r²SCAN+rVV10 predicts that the reaction [C4H10O3Si]H* + MoO2Cl2 → [C4H10O3Si]MoO2Cl* + HCl at a full inhibitor layer of butyltrihydroxysilane (bound by Si(nBu)(OH)3 + OH* → SiC4H11O3* + H2O; 3.6 per nm²), less one molecule per cell, on amorphous Al$_2$O$_3$ surface bearing 7.2 OH groups per nm² (1.11 nm² of surface per supercell) (remark: not checked against measurements; an unconfirmed saddle; one patch of a glass that a learned potential made; the reference layer relaxed to a lower form; the slab has a lower form) has a ΔE‡ relative to the separated reactants of -0.01 eV and an E$_{TS}$ − E$_{IS}$, with the adsorbed state as initial state (IS) of 0.94 eV.